DFT results

optB88-vdW//rev-vdW-DF2 predicts that the reaction CH3OH* → CH3O* + H* on Mo(321) precovered with 9.0 CO per nm² (1.11 nm² cell) (remark: the same calculation in rev-vdW-DF2 missed its lab check on clean surfaces' barriers; the layer has a lower arrangement that the search missed; the layer rearranges into a higher form than its reference, and a lower one may exist; the search may have missed a lower arrangement of the layer; any barrier to entering the layer is left out) has a transition-state energy relative to the gas-phase reactant of -0.41 eV.
RPBE//rev-vdW-DF2 gives the reaction Co(iPr-amd)2* → Co(iPr-amd)* + iPr-amd* on Si-terminated CoSi2(111) precovered with 0.7 iPr-amd per nm² (1.49 nm² cell, iPr-amd: N,N'-diisopropylacetamidinate) (remark: a lower path may have been missed; only an estimate, as no saddle converged; may be bound too weakly, as this method favours another spin) a transition-state energy relative to the gas-phase reactant of 4.35 eV.